Calculated properties

* orthorhombic Ru6ZrYB4 (#47): DFT-r2SCAN shear elastic modulus 112 GPa, modulus of elasticity in tension 292 GPa, Poisson coefficient 0.31, D_calc 8.95 g/cm^3, bulk modulus of elasticity 251 GPa, A^U 0.15